Computed values

Task: estimate the HSE06 (partly with r²SCAN force constants) + T-matrix and Boltzmann transport result for the In_{Al} defect in alpha-aluminium oxide (charge -2, In relaxed off the site, no free-carrier scattering, 1e20 defects/cm³, averaged over directions) (remark: the same calculation in r2SCAN missed its lab check on dopants that give free carriers; may not be converged in the phonon mesh).
Answer: lattice thermal conductivity at 300 K with defect scattering from the mass difference only 29.0 W/(m K)

Q: What does HSE06 (partly with r²SCAN force constants) + T-matrix and Boltzmann transport give for the Ba_{C} defect in zinc-blende silicon carbide (charge +4, no free-carrier scattering, 1e20 defects/cm³) (remark: the same calculation in r2SCAN missed its lab check on dopants that give free carriers; the defect's scattering is probably a little low; from a small supercell, whose images affect the defect strongly)?
A: The lattice contribution to thermal conductivity at 300 K including boundary scattering with Lb = 20 nm is 26.5 W/(m K), the lattice contribution to thermal conductivity at 300 K including boundary scattering with Lb = 100 nm is 55.2 W/(m K) and the lattice contribution to thermal conductivity at 300 K including boundary scattering with Lb = 1000 nm is 91.3 W/(m K).

Q: What does PBEsol (partly with r²SCAN force constants) + T-matrix and Boltzmann transport give for the Hf_{Si} defect in beta-silicon nitride in P63/m, No. 176 (neutral, averaged over directions) (remark: the same calculation in r2SCAN missed its lab check; rough, as it's largely extrapolated to long waves; this method makes the pure crystal's conductivity far too high)?
A: The κ_lat(300 K) at a defect concentration of 1×10²¹ cm⁻³ is 14.1 W/(m K).

Q: What does PBEsol (partly with r²SCAN force constants) + T-matrix and Boltzmann transport give for Ag on Al's site in wurtzite AlN in P63mc (charge -2, no free-carrier scattering, 1e20 defects/cm³) (remark: the same calculation in r2SCAN missed its lab check on dopants that give free carriers; the defect's scattering is probably a little low; from a small supercell, whose images affect the defect strongly)?
A: The κL (⊥ c, 300 K) is 108 W/(m K) and the lattice contribution to the thermal conductivity in the c direction at 300 K is 106 W/(m K).

Q: What does HSE06 (partly with r²SCAN force constants) + T-matrix and Boltzmann transport give for the Mg_{Al} defect in aluminum antimonide (charge -1, no free-carrier scattering, 1e20 defects/cm³) (remark: the same calculation in r2SCAN missed its lab check on dopants that give free carriers; the defect's scattering is probably a little low)?
A: The phonon thermal conductivity at 300 K with defect-induced force-constant changes but no mass difference is 37.0 W/(m K).

Task: estimate the r²SCAN + T-matrix and Boltzmann transport result for W on B's site in cubic BAs in F-43m (charge -1, W relaxed off the site, like an interstitial beside a vacancy, no free-carrier scattering, 1e20 defects/cm³) (remark: this method missed its lab check on dopants that give free carriers; rough, as its electronic state depends on the k-points).
Answer: lattice thermal conductivity at 300 K with defect scattering from the mass difference only 120 W/(m K) and phonon thermal conductivity at 300 K with defect-induced force-constant changes but no mass difference 77.2 W/(m K)

Task: estimate the r²SCAN + T-matrix and Boltzmann transport result for the Cu_{i} defect in boron nitride in F-43m, No. 216 (charge +1, no free-carrier scattering, 1e20 defects/cm³) (remark: this method missed its lab check on dopants that give free carriers; the defect's scattering is probably a little low; may not be converged in the phonon mesh).
Answer: phonon thermal conductivity at 300 K including only the defect's force-constant perturbation and not its mass 248 W/(m K)

Q: What does PBEsol (partly with r²SCAN force constants) + T-matrix and Boltzmann transport give for the Er_{Ga} defect in gallium(III) arsenide (neutral) (remark: the same calculation in r2SCAN missed its lab check; from a small supercell, whose images affect the defect strongly)?
A: The lattice heat conductivity for 1 × 10¹⁷ defects per cubic centimetre at 300 K is 35.7 W/(m K), the lattice component of the thermal conductivity at 300 K with 1 × 10¹⁸ defects per cm³ is 34.3 W/(m K), the phonon thermal conductivity at 300 K and a defect density of 1 × 10¹⁹ cm⁻³ is 28.2 W/(m K), the lattice thermal conductivity (LTC) with 1 × 10^20 defects/cm^3 at T = 300 K is 16.8 W/(m K) and the κ_lat(300 K) at a defect concentration of 1×10²¹ cm⁻³ is 7.18 W/(m K).

Task: estimate the PBEsol (partly with r²SCAN force constants) + T-matrix and Boltzmann transport result for the Hg_{Ga} defect in gallium(III) nitride (charge -1, no free-carrier scattering, 1e20 defects/cm³, averaged over directions) (remark: the same calculation in r2SCAN missed its lab check on dopants that give free carriers; the defect's scattering is probably a little low; from a small supercell, whose images affect the defect strongly).
Answer: lattice contribution to thermal conductivity at 300 K including boundary scattering with Lb = 20 nm 16.2 W/(m K), lattice contribution to thermal conductivity at 300 K including boundary scattering with Lb = 100 nm 35.0 W/(m K) and lattice contribution to thermal conductivity at 300 K including boundary scattering with Lb = 1000 nm 57.6 W/(m K)

Q: What does r²SCAN + T-matrix and Boltzmann transport give for the Er_{Mg} defect in magnesia (charge +1, no free-carrier scattering, 1e20 defects/cm³) (remark: this method missed its lab check on dopants that give free carriers; the defect's scattering is probably a little low)?
A: The phonon thermal conductivity at 300 K with defect-induced force-constant changes but no mass difference is 46.3 W/(m K).

Q: What does r²SCAN + T-matrix and Boltzmann transport give for the O_{i} defect in aluminum arsenide (charge -2, no free-carrier scattering, 1e20 defects/cm³) (remark: this method missed its lab check on dopants that give free carriers; the defect's scattering is probably a little low)?
A: The lattice contribution to thermal conductivity at 300 K including boundary scattering with Lb = 20 nm is 5.90 W/(m K), the lattice contribution to thermal conductivity at 300 K including boundary scattering with Lb = 100 nm is 11.5 W/(m K) and the lattice contribution to thermal conductivity at 300 K including boundary scattering with Lb = 1000 nm is 21.4 W/(m K).

Q: What does r²SCAN + T-matrix and Boltzmann transport give for the Na_{Sn} defect in rutile stannic oxide in P42/mnm, No. 136 (charge -3, no free-carrier scattering, 1e20 defects/cm³, averaged over directions) (remark: this method missed its lab check on dopants that give free carriers; the defect's scattering is probably a little low; the change in the bonds probably reaches beyond the atoms calculated)?
A: The lattice contribution to thermal conductivity at 300 K including boundary scattering with Lb = 20 nm is 9.41 W/(m K), the lattice contribution to thermal conductivity at 300 K including boundary scattering with Lb = 100 nm is 16.4 W/(m K) and the lattice contribution to thermal conductivity at 300 K including boundary scattering with Lb = 1000 nm is 25.4 W/(m K).

Task: estimate the r²SCAN + T-matrix and Boltzmann transport result for Te on As's site in zinc-blende InAs in F-43m (charge +1, no free-carrier scattering, 1e20 defects/cm³) (remark: this method missed its lab check on dopants that give free carriers; the defect's scattering is probably a little low; the host's gap nearly or wholly closes in this functional).
Answer: phonon thermal conductivity at 300 K with defect-induced force-constant changes but no mass difference 19.5 W/(m K)

Q: What does r²SCAN + T-matrix and Boltzmann transport give for the Au_{In} defect in indium(III) phosphide (charge -2, no free-carrier scattering, 1e20 defects/cm³) (remark: this method missed its lab check on dopants that give free carriers)?
A: The lattice thermal conductivity at 300 K with defect scattering from the mass difference only is 30.7 W/(m K).

Task: estimate the HSE06 (partly with r²SCAN force constants) + T-matrix and Boltzmann transport result for Sb on Be's site in wurtzite BeO in P63mc (charge +1, no free-carrier scattering, 1e20 defects/cm³) (remark: the same calculation in r2SCAN missed its lab check on dopants that give free carriers; the defect's scattering is probably a little low).
Answer: κL (⊥ c, 300 K) 112 W/(m K) and lattice contribution to the thermal conductivity in the c direction at 300 K 121 W/(m K)

Q: What does PBEsol (partly with r²SCAN force constants) + T-matrix and Boltzmann transport give for the Pt_{Zn} defect in indium gallium zinc oxide in R3m, No. 160 (ordered model, charge +2, 2 unpaired electrons, no free-carrier scattering, 1e20 defects/cm³, averaged over directions) (remark: the same calculation in r2SCAN missed its lab check on dopants that give free carriers; the defect's scattering is probably a little low; leaves out scattering by the defect's spin or reorientation; the real, disordered material conducts heat much less well)?
A: The phonon thermal conductivity at 300 K with defect-induced force-constant changes but no mass difference is 15.8 W/(m K).

Q: What does r²SCAN + T-matrix and Boltzmann transport give for a vacancy on the Si sublattice of silicon (charge +2, no free-carrier scattering, 1e20 defects/cm³) (remark: this method missed its lab check on dopants that give free carriers; the change in the bonds probably reaches beyond the atoms calculated; a lower structure may have been missed; this charge state may not be the stable one; rough, as an atom is too loosely held to be harmonic; sensitive to a small gap between the defect's levels)?
A: The lattice contribution to thermal conductivity at 300 K including boundary scattering with Lb = 20 nm is 12.0 W/(m K), the lattice contribution to thermal conductivity at 300 K including boundary scattering with Lb = 100 nm is 20.2 W/(m K) and the lattice contribution to thermal conductivity at 300 K including boundary scattering with Lb = 1000 nm is 27.5 W/(m K).

Q: What does r²SCAN + T-matrix and Boltzmann transport give for the O_{P} defect in zinc-blende aluminium phosphide in F-43m, No. 216 (charge +1, O relaxed off the site, no free-carrier scattering, 1e20 defects/cm³) (remark: this method missed its lab check on dopants that give free carriers)?
A: The lattice thermal conductivity at 300 K with defect scattering from the mass difference only is 94.6 W/(m K).

Q: What does HSE06 (partly with r²SCAN force constants) + T-matrix and Boltzmann transport give for the Co_{C} defect in carbon in Fd-3m, No. 227 (charge +1, no free-carrier scattering, 1e20 defects/cm³) (remark: the same calculation in r2SCAN missed its lab check on dopants that give free carriers; from a small supercell, whose images affect the defect strongly)?
A: The lattice thermal conductivity at 300 K with defect scattering from the mass difference only is 729 W/(m K) and the phonon thermal conductivity at 300 K with defect-induced force-constant changes but no mass difference is 1100 W/(m K).

Task: estimate the HSE06 (partly with r²SCAN force constants) + T-matrix and Boltzmann transport result for the P_{Hf} defect in monoclinic hafnium dioxide in P21/c, No. 14 (charge -1, P relaxed off the site, no free-carrier scattering, 1e20 defects/cm³, averaged over directions) (remark: the same calculation in r2SCAN missed its lab check on dopants that give free carriers; the host's anharmonic force constants fit less well than usual).
Answer: lattice thermal conductivity at 300 K with defect scattering from the mass difference only 12.3 W/(m K)

Task: estimate the PBEsol (partly with r²SCAN force constants) + T-matrix and Boltzmann transport result for interstitial Mg in diamond-cubic Ge in Fd-3m (charge +2, no free-carrier scattering) (remark: the same calculation in r2SCAN missed its lab check on dopants that give free carriers; the host's gap nearly or wholly closes in this functional).
Answer: lattice heat conductivity for 1 × 10¹⁷ defects per cubic centimetre at 300 K 49.9 W/(m K), lattice component of the thermal conductivity at 300 K with 1 × 10¹⁸ defects per cm³ 49.8 W/(m K), phonon thermal conductivity at 300 K and a defect density of 1 × 10¹⁹ cm⁻³ 48.5 W/(m K), lattice thermal conductivity (LTC) with 1 × 10^20 defects/cm^3 at T = 300 K 41.1 W/(m K) and κ_lat(300 K) at a defect concentration of 1×10²¹ cm⁻³ 26.3 W/(m K)

Task: estimate the HSE06 (partly with r²SCAN force constants) + T-matrix and Boltzmann transport result for the Cr_{Ga} defect in β-gallia (octahedral Ga site, neutral, 3 unpaired electrons, 1e20 defects/cm³, axes b < c < a) (remark: the same calculation in r2SCAN missed its lab check; leaves out scattering by the defect's spin or reorientation).
Answer: κL along a at 300 K 12.1 W/(m K), lattice thermal conductivity along the b axis at 300 K 19.3 W/(m K) and lattice thermal conductivity perpendicular to the ab plane at 300 K 16.2 W/(m K)

Task: estimate the HSE06 (partly with r²SCAN force constants) + T-matrix and Boltzmann transport result for a vacancy on the Ge sublattice of argutite (germanium oxide) (charge -4, no free-carrier scattering, averaged over directions) (remark: the same calculation in r2SCAN missed its lab check on dopants that give free carriers; the defect's scattering is probably a little low; the change in the bonds probably reaches beyond the atoms calculated; a lower structure may have been missed; this charge state may not be the stable one).
Answer: lattice heat conductivity for 1 × 10¹⁷ defects per cubic centimetre at 300 K 52.4 W/(m K), lattice component of the thermal conductivity at 300 K with 1 × 10¹⁸ defects per cm³ 52.1 W/(m K), phonon thermal conductivity at 300 K and a defect density of 1 × 10¹⁹ cm⁻³ 49.0 W/(m K), lattice thermal conductivity (LTC) with 1 × 10^20 defects/cm^3 at T = 300 K 34.4 W/(m K) and κ_lat(300 K) at a defect concentration of 1×10²¹ cm⁻³ 14.3 W/(m K)

Q: What does r²SCAN + T-matrix and Boltzmann transport give for the Al_{B} defect in zinc-blende boron phosphide (neutral, 1e20 defects/cm³) (remark: this method missed its lab check)?
A: The lattice thermal conductivity at 300 K with defect scattering from the mass difference only is 367 W/(m K) and the phonon thermal conductivity at 300 K with defect-induced force-constant changes but no mass difference is 265 W/(m K).